First-principles data

We ran r2SCAN+rVV10 on (NH4)2SrFe(CN)6·2H2O (C2/c) and found that its electric field gradient V$_{zz}$ at O is -14.6 ×10²¹ V/m², its quadrupole asymmetry parameter for oxygen is 0.78, its magnitude of C$_Q$(O) is 9.02 MHz and its highest pure quadrupole resonance frequency of oxygen is 2.47 MHz.
We ran r2SCAN on Y2Mn3RuGe4 (P-4m2) and found that its mean Bader effective charge Q$_B$ of Y is 1.71 e, its mean Bader effective charge Q$_B$ of Mn is 0.44 e, its mean Bader effective charge Q$_B$ of Ru is -0.78 e and its mean Bader effective charge Q$_B$ of Ge is -0.99 e.
We ran r2SCAN on tetragonal Y$_2$TiRh$_5$B$_2$ (yttrium titanium rhodium boride) (P4/mbm) and found that its E$_f$ is -0.85 eV per atom.
When orthorhombic V-Mn-Ru compound V$_4$MnRu (Cmmm) is calculated with r2SCAN, the magnetization M is 0.00 μ_B/atom.
When ZrPd4Au7 (P-1) is calculated with r2SCAN, the density of electronic states at ε$_F$ is 0.36 per eV per atom.
When trigonal O2 Pa2 Se1 (P-3m1) is calculated with r2SCAN, the perceptual lightness L* is 68, the CIELAB a* (+ red, − green) is 8, the b* coordinate in CIELAB colour space is 5 and the C*$_{ab}$ is 9.
When orthorhombic Mg-Rh-Ga compound Mg$_2$Rh$_3$Ga (Cmmm) is calculated with r2SCAN, the mean Bader effective charge Q$_B$ of Mg is 1.59 e, the mean Bader effective charge Q$_B$ of Rh is -1.23 e and the mean Bader effective charge Q$_B$ of Ga is 0.51 e.
We ran HSE06 on K2Cu3PdF12 (C2) and found that its calculated min. direct gap is 3.17 eV.